Computed values

rubidium hydrogen sulfate in No. 1, wavelength: 532; crystal optics for second-harmonic generation (r2SCAN's bands, shifted to HSE06's gap); optical anisotropy Δn (532 nm): 0.052; min. phase-matched λ_2ω: 220 nm